KLaS2 in R-3m (under uniaxial strain of +1.5% in the [1-100] direction) was studied in DFT-HSE06, where its computed minimum vertical band gap equals 3.821 eV, its strain energy equals 1.480 meV/atom and its σ_uniaxial (tensile > 0) equals 1.081 GPa. Y2AlGaO6 in P21/c was studied in DFT-HSE06, where its mean atomic volume equals 11 A^3/atom. Within PET-OMAD-S (machine-learned potential), VMo2AlN4 in P3m1 is found to have an elastic modulus C44 of 56.41 GPa, a Poisson's ratio (Voigt–Reuss–Hill average) of 0.405, an aggregate compressional wave velocity VP of 7.030 km/s, a polycrystalline transverse sound velocity of 2.809 km/s and a Debye temperature derived from elastic moduli of 424.0 K. Ta4GaSi in I422 (on the lattice of Zr4GaSi) was studied in WC, where its electronic DOS in a window of about ±0.2 eV centered on the Fermi energy equals 0.655 states/eV per atom.